- Cl1 H1 O1 Th1 (R-3m, No. 166): rVV10 (remark: without LO-TO splitting) maximum zone-center phonon frequency (no LO-TO splitting) 1284 1/cm
- Ti6N2O (P-31m): SevenNet-l3i5 (machine-learned potential) (remark: without LO-TO splitting) maximum zone-center phonon frequency (no LO-TO splitting) 433 1/cm
- Sc3Zn2In intermetallic (P4/mmm, No. 123): PET-OMat-S (machine-learned potential) (remark: without LO-TO splitting) maximum zone-center phonon frequency (no LO-TO splitting) 206 1/cm
- Ru2Ni2Cu3 (R3m): r2SCAN meta-GGA (remark: without LO-TO splitting) maximum zone-center phonon frequency (no LO-TO splitting) 269 1/cm